a-SiO$_2$ with an OH site density of 4.1 sites/nm², reaction [CHO2]* + Ru(tmm)(CO)3 → [CHO2]Ru(tmm)(CO)2* + CO (Ru(tmm)(CO)3 = tricarbonyl(trimethylenemethane)ruthenium) at a full inhibitor layer of HCOOH (bound by HCOOH + OH* → CHO2* + H2O; 4.1 per nm²), less one molecule per cell,, 1.45 nm² slab cell, gas phase at 10 Pa
functional: transition-state theory on HSE06-D3(BJ)//r²SCAN+rVV10
remark: not checked against measurements; an unconfirmed saddle; one patch of a glass that a learned potential made; the slab has a lower form; with estimated vibrations
log10(net TOF / s⁻¹) at 150 °C, without competing reactions: -16.2
log10(net TOF / s⁻¹) at 250 °C, without competing reactions: -13.4
log10(net TOF / s⁻¹) at 350 °C, without competing reactions: -11.5